Simulation summary

Task: estimate the r²SCAN+rVV10 result for a short-circuited W(110)/ZrO2(001)/W(110) capacitor with a polar Pca2_1 film (8 cation planes thick, bcc W strained to fit the film, abrupt single-domain model, polarization counted from cubic fluorite, with 1 O removed for each outermost cation at its top interface, polarized toward the top interface) (remark: not checked against measurements).
Answer: n-type Schottky barrier shift at the top interface with respect to the stoichiometric case -1.44 eV